{"formula": "CdBe4Te5", "sg": "I-4m2", "case": "K on Cd's site", "xc": "the study of a defect (r2SCAN+rVV10, against HSE06's band edges, with one trapped carrier's self-interaction removed)", "ΔE_f of the defect at midgap under optimal growth conditions for its formation [eV]": 1.41}
{"formula": "LuYO3 (lutetium yttrium oxide)", "sg": "#62", "xc": "r2SCAN+rVV10", "volume per atom [Å³ per atom]": 13.3}